## Fe2CoGe [F-43m], -1% biaxial strain in the (110) plane
PBEsol results
density: 9.152 g/cm³
mean distance to the nearest neighbour: 2.414 Å
shortest distance from Co to its first shell of neighbours: 2.413 Å
longest distance from Co to its first shell of neighbours: 2.445 Å
strain normal to the (110) plane: 0.806 %

## NaNiO2 [P2/c, no. 13]
PBEsol results
density: 4.805 g/cm³
mean distance to the nearest neighbour: 1.972 Å
lattice constant a: 2.796 Å
lattice constant b: 6.242 Å
lattice constant c: 5.297 Å
β of the conventional cell: 121.8 °
lab value: NaNiO2 (monoclinic low-temperature form, C2/m): density 4.72 g/cm³

## Cs2CdSnTeSe3 [P21, no. 4]
HSE06 results
density: 4.922 g/cm³
mean distance to the nearest neighbour: 2.866 Å
lattice constant a: 7.306 Å
lattice constant b: 8.893 Å
lattice constant c: 8.946 Å
β of the conventional cell: 90.44 °

## Li2Sn2Te3 [P21/c]
PBEsol results
density: 5.346 g/cm³
mean distance to the nearest neighbour: 2.796 Å
lattice constant a: 6.703 Å
lattice constant b: 8.867 Å
lattice constant c: 7.527 Å
β of the conventional cell: 118.3 °

## ClBr [P21/c, no. 14]
r2SCAN+D3(BJ) results
density: 3.005 g/cm³
mean distance to the nearest neighbour: 2.170 Å
lattice constant a: 9.174 Å
lattice constant b: 3.944 Å
lattice constant c: 7.355 Å
β of the conventional cell: 106.6 °

## SnPb4S3Se2 [I4/mmm, no. 139]
HSE06 results
density: 7.291 g/cm³
mean distance to the nearest neighbour: 2.950 Å
lattice constant a: 4.266 Å
lattice constant c: 30.08 Å
mean distance from the Sn site to its 2 nearest neighbours: 2.898 Å

## ZnB2O4 [I4/m, no. 87]
HSE06 results
density: 3.625 g/cm³
mean distance to the nearest neighbour: 1.551 Å
lattice constant a: 5.838 Å
lattice constant c: 4.060 Å
mean distance from the Zn site to its 4 nearest neighbours: 2.008 Å
lab value: ZnB2O4 (phase not stated): density 4.2 g/cm³ (single crystal)

## Co5Pt2Ni [R3m]
PBEsol results
density: 12.96 g/cm³
mean distance to the nearest neighbour: 2.469 Å
lattice constant a: 2.593 Å
lattice constant c: 49.12 Å
mean distance from the Pt site to its 12 nearest neighbours: 2.617 Å

## Hg2Cd3S4Se [I-4m2]
HSE06 results
density: 5.941 g/cm³
mean distance to the nearest neighbour: 2.569 Å
lattice constant a: 4.215 Å
lattice constant c: 29.75 Å
mean distance from the Cd site to its 4 nearest neighbours: 2.586 Å

## Cu3Au-type PdCu3, +2% strain applied along the [001] axis
r2SCAN results
density: 9.880 g/cm³
mean distance to the nearest neighbour: 2.580 Å
shortest distance from Pd to its first shell of neighbours: 2.580 Å
longest distance from Pd to its first shell of neighbours: 2.616 Å
mean transverse strain: -0.775 %

## SnSe [P63/mmc]
r2SCAN results
density: 5.928 g/cm³
mean distance to the nearest neighbour: 3.033 Å
lattice constant a: 4.128 Å
lattice constant c: 7.504 Å
mean distance from the Se site to its 6 nearest neighbours: 3.033 Å
lab value: SnSe (orthorhombic, Pnma): density 6.179 g/cm³ (300 K)

## V2W2C3 [C2/m, no. 12]
r2SCAN results
density: 11.35 g/cm³
mean distance to the nearest neighbour: 2.057 Å
lattice constant a: 9.795 Å
lattice constant b: 2.974 Å
lattice constant c: 5.143 Å
β of the conventional cell: 99.03 °

## Ge6S2SeTe3 [Pmmm]
r2SCAN results
density: 5.591 g/cm³
mean distance to the nearest neighbour: 2.858 Å
lattice constant a: 4.070 Å
lattice constant b: 5.755 Å
lattice constant c: 12.20 Å
mean distance from the Ge site to its 6 nearest neighbours: 2.877 Å

## MgZr2Pt4Zn [R-3m, no. 166], R-3m site ordering, fraction of unlike pairs = 50%
r2SCAN results
density: 12.72 g/cm³
mean distance to the nearest neighbour: 2.685 Å
lattice constant a: 4.632 Å
lattice constant c: 44.36 Å

## Ca2LaPt2PdGe3 [Amm2]
PBEsol results
density: 8.738 g/cm³
mean distance to the nearest neighbour: 2.749 Å
lattice constant a: 4.064 Å
lattice constant b: 12.30 Å
lattice constant c: 7.100 Å

## IrRuO3 [Pm-3m, no. 221]
r2SCAN results
remark: doubtful: two programs disagree under PBEsol
density: 9.688 g/cm³

## ordered Hf0.5Ti0.5Pd2 [P42/mmc, no. 131]
PBEsol results
density: 11.50 g/cm³
mean distance to the nearest neighbour: 2.682 Å
lattice constant a: 6.609 Å
lattice constant c: 8.620 Å

## Ti2Al7 [Fmmm, no. 69]
r2SCAN results
density: 3.305 g/cm³
mean distance to the nearest neighbour: 2.596 Å
lattice constant a: 5.036 Å
lattice constant b: 8.990 Å
lattice constant c: 12.63 Å
mean distance from the Al site to its first shell of neighbours: 2.821 Å

## Co2NiIn2 [R3m, no. 160]
r2SCAN results
density: 9.071 g/cm³
mean distance to the nearest neighbour: 2.584 Å
lattice constant a: 4.312 Å
lattice constant c: 13.85 Å
mean distance from the In site to its 14 nearest neighbours: 2.867 Å

## Cs2WBr6 [Fm-3m, no. 225]
PBEsol results
density: 5.251 g/cm³
mean distance to the nearest neighbour: 2.788 Å
lattice constant a: 10.55 Å
mean distance from the W site to its 6 nearest neighbours: 2.518 Å
lab value: a = 10.7 Å (cubic)

## In2Ga2Bi2AsSb [C2, no. 5]
r2SCAN results
density: 6.432 g/cm³
mean distance to the nearest neighbour: 2.634 Å
lattice constant a: 8.933 Å
lattice constant b: 12.69 Å
lattice constant c: 6.324 Å
β of the conventional cell: 134.9 °

## ordered Ni3Si0.5Ge0.5 [P4/mmm, no. 123], P4/mmm site ordering, fraction of unlike pairs = 67%
r2SCAN results
density: 8.766 g/cm³
mean distance to the nearest neighbour: 2.452 Å

## Co2B [Fddd], spins alternating (100) planes
r2SCAN results
density: 8.271 g/cm³
mean distance to the nearest neighbour: 2.101 Å
lab value: Co2B (I4/mcm): density 8.048 g/cm³ (X-ray)

## Te [P21, no. 4]
rev-vdW-DF2 results
density: 5.815 g/cm³
mean distance to the nearest neighbour: 2.868 Å
lattice constant a: 5.733 Å
lattice constant b: 4.419 Å
lattice constant c: 5.752 Å
β of the conventional cell: 90.45 °
lab value: Te (hexagonal-rhombohedral, metallic, P3121): density 6.24 g/cm³

## Mg2Hg2SSe3 [R3m]
r2SCAN results
density: 5.532 g/cm³
mean distance to the nearest neighbour: 2.568 Å
lattice constant a: 4.243 Å
lattice constant c: 41.51 Å
mean distance from the Mg site to its 4 nearest neighbours: 2.545 Å

## AgPSe2 [R-3m, no. 166]
r2SCAN results
density: 6.117 g/cm³
mean distance to the nearest neighbour: 2.678 Å
lattice constant a: 3.778 Å
lattice constant c: 19.55 Å
mean distance from the P site to its 6 nearest neighbours: 2.630 Å

## HgCd5Se3Te3 [Pm, no. 6]
HSE06 results
density: 5.950 g/cm³
mean distance to the nearest neighbour: 2.718 Å
lattice constant a: 7.785 Å
lattice constant b: 4.500 Å
lattice constant c: 11.01 Å
β of the conventional cell: 90.06 °

## ZnGa2O4 [Cmcm, no. 63]
r2SCAN results
density: 6.697 g/cm³
mean distance to the nearest neighbour: 1.979 Å
lattice constant a: 2.882 Å
lattice constant b: 9.543 Å
lattice constant c: 9.695 Å
mean distance from the Ga site to its 6 nearest neighbours: 2.003 Å
lab value: ZnGa2O4 (Fd-3m): density 6.15 g/cm³

## Ba2TlSbO6 [R-3]
PBEsol results
density: 7.798 g/cm³
mean distance to the nearest neighbour: 2.164 Å
lattice constant a: 5.977 Å
lattice constant c: 14.39 Å
mean distance from the Sb site to its 6 nearest neighbours: 2.002 Å

## PtNi3S6 [R-3], R-3 order with 12% unlike pairs
r2SCAN results
density: 6.027 g/cm³
mean distance to the nearest neighbour: 2.303 Å
lattice constant a: 5.878 Å
lattice constant c: 31.14 Å

## PtCo4 [I4/m, no. 87]
PBEsol results
density: 12.53 g/cm³
mean distance to the nearest neighbour: 2.447 Å
lattice constant a: 5.652 Å
lattice constant c: 3.576 Å
mean distance from the Pt site to its 12 nearest neighbours: 2.545 Å

## H2CdF4 [C2/m, no. 12]
rev-vdW-DF2 results
density: 4.153 g/cm³
mean distance to the nearest neighbour: 1.320 Å
lattice constant a: 10.28 Å
lattice constant b: 3.956 Å
lattice constant c: 3.954 Å
β of the conventional cell: 108.7 °